First-principles data

Sn2Ge2SSe3 (Cm)
functional: r2SCAN meta-GGA
average volume per atom: 25.2 Å3/atom

CuPdSr2As4, film with its surfaces parallel to the (110) planes, about 8 Å thick, orientation given in the ordered crystal's axes, with platinum in place of the outermost palladium
functional: HSE06 hybrid DFT
density of states N(E) averaged over approximately EF ± 0.2 eV: 0.339 states/eV per atom

In5AlP3As3 (P1)
functional: r2SCAN meta-GGA
cell parameter a: 4.186 Å
cell parameter along the b axis: 6.868 Å
c-axis lattice parameter: 11.08 Å

Sn2Zn2As3Sb (C2), Au_Zn center, 1 out of 8
functional: N12
remark: doubtful: it includes the strain energy of another functional's geometry
ΔE_sub: 0.76 eV

NbTaIn2O8 (P2)
functional: r2SCAN meta-GGA
D_calc: 7.196 g/cm³
⟨dNN⟩: 1.961 Å
cell parameter a: 4.855 Å
cell parameter along the b axis: 5.807 Å
c-axis lattice parameter: 5.170 Å
cell angle beta (conventional cell): 91.18 °

AuNb2Ta3 (P4/mmm)
functional: r2SCAN meta-GGA
cell parameter a: 3.354 Å
c-axis lattice parameter: 9.537 Å

Ni2Mo2NbTi7 (I4mm)
functional: SOGGA
average volume per atom: 14.9 Å3/atom

Cd8SSe7 (P3m1)
functional: HSE06 hybrid DFT
computed widest DOS gap near the Fermi level EF: 1.566 eV
computed occupied-unoccupied gap: 1.566 eV